DFT results

When CdI2-type SiS2 [P-3m1] is calculated with DD-r²SCANH, the calculated width of the largest electronic gap close to E$_{F}$ is 2.606 eV and the calculated HOMO-LUMO gap is 2.606 eV.
When MgZn$_{3}$V$_{2}$O$_{8}$ [R$\bar{3}$m] is calculated with PBEsol+DMFT, the max. long-lived d moment (PM state) is 0.970 μB and the maximum instantaneous local moment of a d shell is 1.540 μB.
We ran DFT (r2SCAN) on a neutral Sn-on-Ge antisite (next to 6 Se) in Sn3Ge3Se5Te [P1] (36-atom cell) and found that its mean radial displacement of the defect's first coordination shell (positive outward) is 0.082 Å and its max. displacement of host atoms is 0.143 Å.
We ran DFT-LDA on FeCoNi2 [P-3m1] and found that its electronic DOS in a window of about ±0.2 eV centered on the Fermi energy is 1.085 states/eV per atom, its Fermi velocity averaged over the Fermi surface is 2.860 10⁵ m/s, its spin polarisation near the Fermi level is -58.15 % and its largest local spin magnetic moment μ$_{spin}$ is 2.322 μB.
When CsK$_{2}$At$_{3}$ [P$\bar{3}$m1] is calculated with DFT-LDA, the average electron effective mass is 0.27 m_e.
When a neutral vacant rhodium site (Vac$_\text{Rh}$) in Ti$_{2}$RhC [R$\bar{3}$m] (28-atom cell, from the pure elements) is calculated with hybrid DFT (HSE06) (remark: doubtful: it includes the strain energy of another functional's geometry), the defect formation energy is 2.67 eV.
We ran PET-OMat-S (machine-learned potential) on Zr$_{2}$Ni$_{2}$Au [P4/mbm] (remark: without LO-TO splitting) and found that its highest-frequency Γ mode without LO–TO splitting is 254 1/cm.
We ran r²SCAN+D3(BJ)-ATM on Ti$_{2}$Pd$_{2}$Ag(1 0 0) surface [P4/mbm] (11.1 Å film) and found that its electron work function is 3.88 eV.
When a two-dimensional crystal of NbSe$_{2}$Cl$_{2}$ [P$\bar{1}$] (1 layer) is calculated with rev-vdW-DF2, the average electron effective mass is 1.63 m_e.
We ran hybrid DFT (HSE06) on cadmium germanium nitride(0 1 0) surface [Pna2$_{1}$] (3.4 Å film) and found that its calculated smallest direct gap is 2.615 eV.
When Zr$_{2}$TiS$_{3}$Se$_{3}$ [Cm] is calculated with HSE06+D3, the cell length a is 18.86 Å, the cell parameter along the b axis is 3.633 Å, the lattice constant c is 6.165 Å, the D$_{calc}$ is 4.431 g/cm³, the mean nearest-neighbor separation is 2.517 Å and the interaxial angle β in the conventional cell is 90.50 deg.
We ran DFT (PBEsol) on As substituting for S (next to 1 Sn and 2 Ti) in a sheet of Hf2Ti2SnS10 (1 in 30) (remark: doubtful) and found that its substitution energy E$_{sub}$ is 2.24 eV.
We ran HISS on CsRb$_{3}$Gd$_{4}$Se$_{8}$ [R$\bar{3}$m] and found that its average electron effective mass is 0.48 m_e.
When a neutral Co-on-B antisite (site 1 of 2) in MgScCo4B4 [P4/mmm] (40-atom cell) is calculated with TASK, the electronic DOS in a window of about ±0.4 eV centered on the Fermi energy is 0.457 states/eV per atom.
We ran hybrid DFT (HSE06) on Sn substituting for Al (7-fold site) in Sr3Au2Al7 [C2/m] (1 in 21) (remark: doubtful: it includes the strain energy of another functional's geometry) and found that its substitution energy E$_{sub}$ is -0.14 eV.
We ran r²SCAN+D4 on a neutral indium-on-tellurium antisite (In$_\text{Te}$) (site 2 of 2) in In$_{8}$Te$_{2}$Se$_{3}$S$_{3}$ [Pm] (32-atom cell) (remark: doubtful) and found that its total magnetic moment per cell is 0.333 μB and its largest local spin magnetic moment μ$_{spin}$ is 0.034 μB.
When HfNb$_{2}$Si$_{2}$ [P4/mbm] is calculated with SG4, the electronic DOS in a window of about ±0.2 eV centered on the Fermi energy is 0.222 states/eV per atom.
When silver substituting for copper (Ag$_\text{Cu}$) in Nb$_{4}$CuSi [P4/mcc] (1 in 8) is calculated with SG4, the substitution energy E$_{sub}$ is 1.15 eV.
We ran BLYP+D3(BJ) on KNa$_{2}$LaI$_{6}$ [R3] and found that its formation enthalpy is -1.97 eV/atom.
We ran hybrid DFT (HSE06) on Sb substituting for O in Si2N2O [Cmc21] (8.33% Sb) and found that its cell length a is 9.053 Å, its cell parameter along the b axis is 5.512 Å, its lattice constant c is 4.855 Å, its avg. dopant–NN distance (2 neighbors) is 2.426 Å and its relative variation of the volume per atom is 1.876 %.
We ran DFT (PBEsol) on Ta$_{2}$Ge(1 0 0) surface [Pnma] (10.2 Å film) and found that its electron work function is 3.76 eV.
We ran r²SCAN+rVV10 on selenium substituting for silver (Se$_\text{Ag}$) (site 2 of 2) in silver thioarsenate [Pmn2$_{1}$] (1 in 12) and found that its total magnetic moment per cell is 1 μB and its largest local spin magnetic moment μ$_{spin}$ is 0.275 μB.
When a neutral Sb vacancy in LaIrSb [P31m] (27-atom cell) is calculated with DFT (PBEsol), the electronic DOS in a window of about ±0.4 eV centered on the Fermi energy is 0.415 states/eV per atom.
We ran BEEF-vdW on phosphorus substituting for selenium (P$_\text{Se}$) (site 3 of 4) in Cd$_{5}$HgSe$_{6}$ [R3] (1 in 12) (remark: doubtful: it includes the strain energy of another functional's geometry) and found that its substitution energy E$_{sub}$ is 2.09 eV.
When a neutral vacant cadmium site (Vac$_\text{Cd}$) (site 3 of 3) in MgCd$_{3}$Zn$_{2}$O$_{6}$ [Pm] (24-atom cell) is calculated with hybrid DFT (HSE06) (remark: doubtful), the calculated width of the largest electronic gap close to E$_{F}$ is 1.128 eV.
We ran LDA+U on Sr$_{2}$UNiO$_{6}$ [Fm$\bar{3}$m] and found that its largest local spin magnetic moment μ$_{spin}$ is 1.669 μB.
We ran sX-LDA on Rb2OsO4 [I-42m] and found that its calculated VBM–CBM gap is 2.03 eV.
We ran DFT (r2SCAN) on Pd$_{2}$AgAuZn [Cmcm] and found that its K$_{0}$ is 147 GPa.
When Zr$_{2}$RhNi$_{6}$ [C2/m] is calculated with DFT (PBEsol), the electronic DOS in a window of about ±0.2 eV centered on the Fermi energy is 0.985 states/eV per atom.
When KCrSeTe(11$\bar{2}$0) surface [R3m] (3.9 Å film) is calculated with DFT (r2SCAN), the electron work function is 3.85 eV.
When FeAs$_{4}$ [C2/m] is calculated with SevenNet-l3i5 (machine-learned potential) (remark: without LO-TO splitting), the highest-frequency Γ mode without LO–TO splitting is 308 1/cm.
When Ag4AlGa3S8 [C2] is calculated with hybrid DFT (HSE06), the atomic volume is 21.6 Å³ per atom.